According to transition-state theory on optB88-vdW//r2SCAN+rVV10, the reaction O-H* + HfCl4 → O-HfCl3* + HCl at a full inhibitor layer of (dimethylamino)trimethylsilane (bound by SiMe3(NMe2) + H* → SiC3H9* + C2H7N; 2.8 per nm²), less one molecule per cell, on Cu₂O(100) surface bearing 5.6 bridging OH groups per nm², representing the native oxide of copper (1.43 nm² supercell, gas pressure 10 Pa) (remark: not checked against measurements; with estimated vibrations) has an Arrhenius activation energy for reaction from the adsorbed state (250 °C) of 1.11 eV, a log10 k_fwd (k_fwd in s⁻¹, adsorbed reactant) at 250 °C of 2.5, a decadic logarithm of the reverse reaction rate constant, k in s⁻¹, at 250 °C of 10.9 and a log10 of the reactive sticking probability at 250 °C of -0.4.

At the transition-state theory on optB88-vdW//r2SCAN+rVV10 level, the reaction Ti(NMe2)4 → C8H23N4Ti* + H* (by C-H scission; Ti(NMe2)4 = tetrakis(dimethylamido)titanium) at a full inhibitor layer of butanethiol (bound by BuSH → C4H9S* + ½ H2; 5.7 per nm²) on bare Ru(0001) (1.57 nm² cell, gas at 10 Pa) (remark: not checked against measurements; a surface atom is drawn up, over an unknown barrier; from a constrained structure, not a true saddle; with estimated vibrations) shows an Arrhenius activation energy for reaction from the adsorbed state (250 °C) of 4.84 eV, a log10 k_fwd (k_fwd in s⁻¹, adsorbed reactant) at 250 °C of -38.5 and a log10 of the reactive sticking probability at 250 °C of -50.6.